Calculated properties

At the r2SCAN+rVV10 level, P63mc InN(11-20) on Pnma SrZrO3(010) shows an ideal work of separation (W_sep) of 2.37 J m-2, a shortest nearest-neighbor distance across the interface of 2.16 angstrom and an interfacial dipole shift of 0.84 eV.
At the r2SCAN+rVV10 level, a Cu₂ZnSiTe₄(001) (I4̄2m)/SrCuAs(101̄0) (P6₃/mmc) stack shows an ideal work of separation (W_sep) of 0.92 J m-2, a shortest nearest-neighbor distance across the interface of 2.39 angstrom and an interfacial dipole shift of 0.45 eV.
At the r2SCAN+rVV10 level, a Ta₅N₆(0001) (P6₃/mcm)/AlTi₄N₃(0001) (P6₃/mmc) stack shows an ideal work of separation (W_sep) of 2.99 J m-2, a shortest nearest-neighbor distance across the interface of 3.00 angstrom and a work function difference (Ta₅N₆ minus AlTi₄N₃) of -0.92 eV.
According to r2SCAN+rVV10, a DyH₂(110) (Fm3̄m)/ScPdSb(110) (F4̄3m) stack (remark: this method failed a lab check: work of separation) has an ideal work of separation (W_sep) of 1.51 J m-2.
At the r2SCAN+rVV10 level, a Te₃SeO₈(001) (P1̄)/AlInP₂(100) (P4̄m2) [zincblende (110)] stack shows an ideal work of separation (W_sep) of 0.76 J m-2, a shortest nearest-neighbor distance across the interface of 1.80 angstrom and an interfacial dipole shift of -1.15 eV.
At the r2SCAN+rVV10 level, a ZnGeAs₂(110) (I4̄2d)/Ga₂AsP(112) (P4̄m2) [zincblende (110)] stack, fit 2 shows an ideal work of adhesion of 1.75 J m-2, a distance between the closest film and substrate atoms of 2.33 angstrom and a potential step due to the interface dipole of 0.00 eV.
According to r2SCAN+rVV10, a Ba₃SnO(111) (Pm3̄m)/MoTe₂(0001) (P6₃/mmc) stack (remark: this method failed a lab check: work of separation) has an ideal work of separation (W_sep) of 0.82 J m-2.
At the r2SCAN+rVV10 level, a NaInSe₂(101̄4) (R3̄m)/Ga₂Te₅(101) (I4/m) stack shows an ideal work of separation (W_sep) of 0.33 J m-2, a shortest nearest-neighbor distance across the interface of 2.50 angstrom and an interfacial dipole shift of -0.90 eV.